DFT results

amorphous SiO2 with 4.1 OH per nm², carrying the product of O-H* + Mo(PhEt)2 → O-Mo(PhEt)(PhEt·H)*, H2 adsorbed, lateral cell area 1.45 nm², under 10 Pa of gas by transition-state theory on rev-vdW-DF2//r²SCAN+rVV10 (remark: not checked against measurements; one patch of a glass that a learned potential made; the precursor's own reaction is doubtful; the slab has a lower form) => base-10 logarithm of the equilibrium fractional coverage of the intact adsorbate at 250 °C, without reactions -7.8